Computed values

Compound	Space group	Functional	N(E) within ~0.4 eV of E_F [states/eV per atom]
yttrium indium oxide (Y6In2O)	Fm-3m	DFT (PBEsol)	0.870